r²SCAN+rVV10 gives adsorbed CO on CH3-terminated amorphous SiO2, with 4.1 CH3 per nm² bonded to surface Si (molecular adsorption, coverage 0.69 nm⁻²) (remark: not checked against measurements; one small patch, and a learned potential made the glass) an adsorption energy (negative if bound) of -0.21 eV.